Computed values

Q: What does DFT (PBE) give for YLiTe2 (R3m, No. 160)?
A: The lowest zone-center optical phonon frequency (negative if imaginary) is 23.54 cm⁻¹, the ε∞ (isotropic average) is 5.335, the mean long-wavelength refractive index is 2.310 and the extraordinary minus ordinary refractive index is 0.086.

Task: estimate the PET-OMat-S (machine-learned potential) result for rock salt HfN (Fm-3m, No. 225) ((001) in-plane biaxial strain of -1.2%).
Answer: lowest zone-center optical phonon frequency (negative if imaginary) 461.6 cm⁻¹